First-principles data

crystal & symmetry & functional & result \\
\hline
C4H12AgNSe5 & Cc & r2SCAN+rVV10 & conduction-band effective mass at 2° from the c axis 0.54 m_0; electron effective mass along b 5.2 m_0; electron effective mass m* along a direction tilted 2° from the reciprocal axis a* 14 m_0 \\
Ni2CoV3(PO4)6 & P1 & r2SCAN+U & electron effective mass at 23° from the b axis 29 m_0; electron effective mass in a direction tilted 8 degrees from the a axis 34 m_0; electron effective mass at 9° from the normal to the ab plane 35 m_0 \\
NaFePO4 & Pnma & r2SCAN+U & effective mass of electrons along the crystallographic a axis 1.1 m_0; me*[001] 1.2 m_0; electron effective mass along b 1.2 m_0 \\
Ag3AuO2 & R-3m & r²SCAN & ab-plane effective electron mass 1.6 m_0; me*[001] 0.68 m_0 \\